First-principles data

compound	space group	case	functional	remark	result
antifluorite Mg₂C	-	Rh_Mg, with 2.5% rhodium	PBEsol	doubtful: the cell's symmetry or starting geometry may have kept it from a lower structure	total spin moment per cell 3 Bohr magnetons; maximum site-projected spin moment 0.989 Bohr magnetons
triclinic Na₂Ba₂UO₂S₄	P1̄, no. 2	neutral V_Ba, supercell of 44 atoms	PBEsol	-	maximum host-atom displacement 1.007 angstrom
hexagonal Mn₂Fe₅Co(112̄0) surface	P6̄m2, no. 187	4.9 Å thick	HSE06	doubtful: the cells may differ in a second way, such as a distortion that only some of them made, so their differences needn't come from the stated change	D(E) averaged from about 0.2 eV below to about 0.2 eV above EF 0.268 states/eV per atom; electron spin polarization in an energy window around EF -8.25 %; maximum site-projected spin moment 4.159 Bohr magnetons
Nb2VC2	-	(001) film, about 11 Å thick (on the ordered crystal's own axes)	r2SCAN	-	D(E) averaged from about 0.2 eV below to about 0.2 eV above EF 0.605 states/eV per atom
TaNi	P4/nmm	V substituting for Ta, 1 in 16	r2SCAN	-	substitution energy 0.34 eV
hexagonal TiNbGaC	P6₃mc, no. 186	Al_Ga, with 25% aluminum	LDA	-	D(E) averaged from about 0.4 eV below to about 0.4 eV above EF 0.332 states/eV per atom
ZnSnSb2	I-42d	Cr substituting for Sn, 1 in 8	HSE06	doubtful: the moment doesn't fit the electron count, so bands are partly filled on this k-mesh	theoretical E_LUMO − E_HOMO 0.000 eV; total spin moment per cell 3 Bohr magnetons; maximum site-projected spin moment 3.730 Bohr magnetons
cubic Nb₄V₃MoCr₁₆	P4̄3m, no. 215	-	PBEsol	-	D(E) averaged from about 0.4 eV below to about 0.4 eV above EF 1.223 states/eV per atom; NbVCr₄–NbMoCr₄ mixing energy (F4̄3m endmembers as reference) 0.180 meV per atom
Cs3RbCa2H8	Amm2	-	AK13	-	CBM effective mass 1.36 m_0
FeCo4Ni8	C2/m	(100) surface, 11.7 Å film	PET-OMat-S (machine-learned potential)	-	E_surf 2.60 J/m²
orthorhombic Pb₂CdS₃(100) surface	Immm, no. 71	4.0 Å thick	TPSS	-	VBM depth below vacuum 4.85 eV
tetragonal SrCoSi(100) surface	P4/nmm, no. 129	9.7 Å thick	r2SCAN	-	WF 3.10 eV
hexagonal YCo₄Al	P6̄m2, no. 187	Pt_Co (6-fold site), substitution level 1/24	r2SCAN	-	substitution energy -0.94 eV
Sb3As	R-3m	-	MACE-MPA-0 (machine-learned potential)	-	mean atomic volume 30.0 Å3/atom
tetragonal Ti₄SnTe₈	I4̄m2, no. 119	neutral Te_Ti, supercell of 26 atoms	HSE06	-	D(E) averaged from about 0.4 eV below to about 0.4 eV above EF 0.206 states/eV per atom; electron spin polarization in an energy window around EF 20.34 %; total spin moment per cell 3.183 Bohr magnetons; maximum site-projected spin moment 0.949 Bohr magnetons
tetragonal Ti₃VMn₄	P4/mmm, no. 123	neutral vanadium on the Ti site (site 1 of 2), 32 atoms per supercell, pure elements as reference	TM	doubtful: it includes the strain energy of another functional's geometry	formation energy E_f -0.10 eV